- orthorhombic In2S3 (indium(III) sulfide) (Cmc21, no. 36), p-type carriers: HSE06 + spin-orbit coupling Seebeck coefficient S at T = 600 K and doping concentration 1e+18 cm⁻³ 754 μV/K, Seebeck coefficient S at T = 600 K and doping concentration 1e+19 cm⁻³ 556 μV/K, Seebeck coefficient S at T = 600 K and doping concentration 1e+20 cm⁻³ 358 μV/K, Seebeck coefficient S at T = 600 K and doping concentration 1e+21 cm⁻³ 166 μV/K
- Ba3Sn2 (P43212), electrons: r2SCAN + spin-orbit coupling (remark: The undoped crystal's own electrons and holes change the coefficient by 10 μV/K or more up to 10¹⁹ per cm³ at 600 K and up to 10²⁰ at 900 K, and the second set's often at heavier doping and lower temperature too. Those values hang on the gap, and on giving electrons and holes the same relaxation time. r2SCAN usually makes a gap too narrow. HSE06 gives these bands a gap of 0.71 eV) Seebeck coefficient S at T = 600 K and doping concentration 1e+18 cm⁻³ -306 μV/K, Seebeck coefficient S at T = 600 K and doping concentration 1e+19 cm⁻³ -468 μV/K, Seebeck coefficient S at T = 600 K and doping concentration 1e+20 cm⁻³ -291 μV/K, Seebeck coefficient S at T = 600 K and doping concentration 1e+21 cm⁻³ -110 μV/K
- cubic ordered Ga0.75Al0.25Sb (P-43m, no. 215), p-type carriers: HSE06 + spin-orbit coupling Seebeck coefficient S at T = 600 K and doping concentration 1e+18 cm⁻³ 494 μV/K, Seebeck coefficient S at T = 600 K and doping concentration 1e+19 cm⁻³ 300 μV/K, Seebeck coefficient S at T = 600 K and doping concentration 1e+20 cm⁻³ 132 μV/K
- Ge2TeSe (Pm), holes: r2SCAN + spin-orbit coupling (remark: The undoped crystal's own electrons and holes change the coefficient by 10 μV/K or more up to 10¹⁸ per cm³ at 300 K, up to 10¹⁹ at 600 K and up to 10²⁰ at 900 K, and the second set's often at heavier doping and lower temperature too. Those values hang on the gap, and on giving electrons and holes the same relaxation time. r2SCAN usually makes a gap too narrow. HSE06 gives these bands a gap of 0.11 eV) Seebeck coefficient S at T = 600 K and doping concentration 1e+18 cm⁻³ 56 μV/K, Seebeck coefficient S at T = 600 K and doping concentration 1e+19 cm⁻³ 157 μV/K, Seebeck coefficient S at T = 600 K and doping concentration 1e+20 cm⁻³ 173 μV/K, Seebeck coefficient S at T = 600 K and doping concentration 1e+21 cm⁻³ 69 μV/K
- Sr2Ca(BO3)2 (C2/m), electrons: r2SCAN + spin-orbit coupling Seebeck coefficient S at T = 600 K and doping concentration 1e+18 cm⁻³ -523 μV/K, Seebeck coefficient S at T = 600 K and doping concentration 1e+19 cm⁻³ -327 μV/K, Seebeck coefficient S at T = 600 K and doping concentration 1e+20 cm⁻³ -147 μV/K, Seebeck coefficient S at T = 600 K and doping concentration 1e+21 cm⁻³ -41 μV/K
- trigonal Tb2O2S (terbium oxysulfide) (P-3m1, no. 164), p-type carriers: r2SCAN + spin-orbit coupling Seebeck coefficient S at T = 600 K and doping concentration 1e+18 cm⁻³ 675 μV/K, Seebeck coefficient S at T = 600 K and doping concentration 1e+19 cm⁻³ 477 μV/K, Seebeck coefficient S at T = 600 K and doping concentration 1e+20 cm⁻³ 284 μV/K, Seebeck coefficient S at T = 600 K and doping concentration 1e+21 cm⁻³ 114 μV/K
- trigonal Al12CaSi4O27 (P-3, no. 147), n-type carriers: HSE06 + spin-orbit coupling Seebeck coefficient S at T = 600 K and doping concentration 1e+18 cm⁻³ -477 μV/K, Seebeck coefficient S at T = 600 K and doping concentration 1e+19 cm⁻³ -283 μV/K, Seebeck coefficient S at T = 600 K and doping concentration 1e+20 cm⁻³ -117 μV/K
- rhombohedral LuHCl (R-3m, no. 166), n-type carriers: r2SCAN + spin-orbit coupling (remark: The undoped crystal's own electrons and holes change the coefficient by 10 μV/K or more up to 10²¹ per cm³ at 300 K, up to 10²¹ at 600 K and up to 10²¹ at 900 K, and the second set's often at heavier doping and lower temperature too. Those values hang on the overlap, and on giving electrons and holes the same relaxation time. r2SCAN can close a real gap. HSE06 gives these bands no gap) Seebeck coefficient S at T = 600 K and doping concentration 1e+18 cm⁻³ -32 μV/K, Seebeck coefficient S at T = 600 K and doping concentration 1e+19 cm⁻³ -32 μV/K, Seebeck coefficient S at T = 600 K and doping concentration 1e+20 cm⁻³ -34 μV/K, Seebeck coefficient S at T = 600 K and doping concentration 1e+21 cm⁻³ -37 μV/K